Calculated properties

rVV10 gives a (100)-oriented film of ZrS (zirconium monosulfide) (thickness t ≈ 9 Å) a workfunction of 3.6 eV.
GGA-PBEsol predicts that the (0001) face of Mo2Cr (#164) (13.2 Å thick layer) has a workfunction of 4.0 eV.
r2SCAN+SOC predicts that the (001) face of NbW (#129) (12.9 Å thick layer) has a workfunction of 3.9 eV.
vdW-DF3-opt2 predicts that a (100)-oriented film of W2RuNi (thickness ≈ 8 Å, indexed as {110} in the underlying tetragonal cell, Co substituted for the outermost Ni) has a workfunction of 4.9 eV.
r²SCAN predicts that a (11-20)-oriented film of RuB (ruthenium monoboride) (thickness t ≈ 7 Å) has a workfunction of 4.3 eV.
r²SCAN gives the (10-10) face of LiInSe2 (LISe) (#166) (11.2 Å thick layer) a workfunction of 5.5 eV.
LDA gives the (11-20) surface of UPt (R-3m) (4.3 Å film) a workfunction of 4.3 eV.
GGA-PBEsol gives the (100) surface of Ta8Pt (I4/mmm) (9.6 Å film) a workfunction of 4.1 eV.
r2SCAN+D3(BJ)-ATM+SOC gives the (100) face of Sc3SiSe2 (#71) (7.6 Å thick layer) a workfunction of 3.6 eV.
GGA-PBEsol gives the (101) surface of Ti5ZnSb2 (I4/mcm) (4.6 Å film) a workfunction of 3.9 eV.
r²SCAN gives the (010) surface of LuNi (Pnma) (4.0 Å film) a workfunction of 3.4 eV.
optB88-vdW gives the (11-20) face of Ta2Nb2CN3 (#164) (7.7 Å thick layer) a workfunction of 4.4 eV.
vdW-DF predicts that a (110)-oriented film of GaSnBi (≈12 Å thick, Ga → In substitution at the outermost Ga sites) has a workfunction of 3.8 eV.
GGA-PBEsol gives a (001)-oriented film of Zr3Se4 (thickness t ≈ 12 Å) a workfunction of 4.8 eV.
LDA predicts that the (110) face of Au5Ag4Al (#123) (8.3 Å thick layer) has a workfunction of 4.8 eV.
v2-sregTM predicts that the (100) surface of ZrRuPdGa (I-4m2) (8.4 Å film) has a workfunction of 4.1 eV.
GGA-PBEsol gives the (110) face of Ni2AgSi (#123) (5.8 Å thick layer) a workfunction of 4.7 eV.
GGA-PBEsol predicts that the (110) surface of ZrInSn2 (P4/mmm) (8.2 Å film) has a workfunction of 4.1 eV.
vdW-DF-C09 gives the (100) face of Cu5In (#65) (7.6 Å thick layer) a workfunction of 4.4 eV.
WC gives the (110) face of Ti3Ni5 (#123) (4.3 Å thick layer) a workfunction of 3.8 eV.
SG4 predicts that the (100) face of HfTi2Ga2 (#127) (14.4 Å thick layer) has a workfunction of 3.9 eV.
r²SCAN gives the (10-10) face of Mg2Sc3Pd4 (#164) (7.9 Å thick layer) a workfunction of 3.6 eV.
HSE gives the (110) face of InGa2Sb3 (#20) (12.0 Å thick layer) a workfunction of 4.2 eV.
GGA-PBEsol gives the (0001) face of UPt3 (#194) (9.9 Å thick layer) a workfunction of 4.5 eV.
HISS+SOC predicts that the (110) face of TiIrZnGa (#216) (8.6 Å thick layer) has a workfunction of 4.6 eV.
GAM gives the (11-20) surface of TaMo2CN2 (P-6m2) (5.8 Å film) a workfunction of 4.2 eV.
HSE gives a (110)-oriented film of Ru2Co2NiSi10 (thickness t ≈ 9 Å (ordered-cell indices), W substitution at the outermost Co sites) a workfunction of 4.2 eV.
r²SCAN gives a (10-10)-oriented film of VNi3 (≈8 Å thick, Ni → Co substitution at the outermost Ni sites) (remark: doubtful) a workfunction of 4.9 eV.
LDA predicts that a two-dimensional crystal of Pd5BiSe2 (#139) (number of layers: 1) has a workfunction of 4.9 eV.
HSE gives the (10-11) face of Pt2CuIn4 (#166) (7.4 Å thick layer) a workfunction of 4.0 eV.
GGA-PBEsol gives the (100) surface of SrNi2P2 (I4/mmm) (3.9 Å film) a workfunction of 4.8 eV.
GGA-PBEsol predicts that the (110) face of Ba3Ag4Sn2 (#12) (8.9 Å thick layer) has a workfunction of 3.4 eV.